Computed values

[PBEsol] Rh8Pt, (110)-oriented film, approximately 11 Å thick, {100} in cubic notation, with gold replacing the outermost rhodium: average nearest-neighbour interatomic distance = 2.657 Å, thickness between the outermost atoms = 9.874 Å, minimum distance d_min from a substitution site to any atom in the rest of the slab = 2.835 Å
[r2SCAN+SOC] CaMgIn in No. 62: cell volume per atom = 27.5 Å³/atom
[HSE06] Cr2SbTe6 in P-31m, (11-20) surface, 7.0 Å film (remark: not the ground state): magnetic moment = 0.55 Bohr magnetons per atom
[mBEEF] Ca2AgTeO6 in P1: density of states within about 0.4 eV of the Fermi energy = 0.256 states/eV per atom
[PBEsol] MgMnSn4 in Fmmm, Fe substituting for Mn, 1 in 4: substitution energy = -0.18 eV
[HSE06] Bi2Te2S in No. 2, neutral Te-on-Bi antisite defect (6-fold site), 30 atoms per supercell (remark: doubtful): total magnetization of the cell = 0.250 μ_B, largest local magnetic moment (spin contribution) = 0.054 μ_B
[PBEsol] Mg2CuInS4 in I-42m, (100) surface, 5.6 Å film: electron affinity = 3.87 eV
[r2SCAN] Ca5InGa2 in No. 69, neutral In-on-Ca antisite defect (14-fold site), 32 atoms per supercell: density of states within about 0.4 eV of the Fermi energy = 0.658 states/eV per atom
[r2SCAN+D3(BJ)] Zr2Sn3S10 in No. 164, Al on the Sn site (site 2 of 2), on 1 of 9 sublattice sites: substitution energy = -0.32 eV
[r2SCAN] Ta2NbFe9 in R-3m, neutral Ta vacancy, 36-atom cell: density of states within about 0.4 eV of the Fermi energy = 0.733 states/eV per atom, electron spin polarization in an energy window around EF = -9.55 %, total magnetization of the cell = 54.84 μ_B, largest local magnetic moment (spin contribution) = 2.576 μ_B
[PET-OMat-S (machine-learned potential)] Y4BiAs2Se in No. 10, neutral Y-on-Bi antisite defect, 32-atom cell, μi = μi(pure element): E_f = 4.90 eV
[PBEsol] wolframite-type indium vanadate in No. 13, As on the O site (2-fold site), on 1 of 16 sublattice sites: substitution energy = 4.28 eV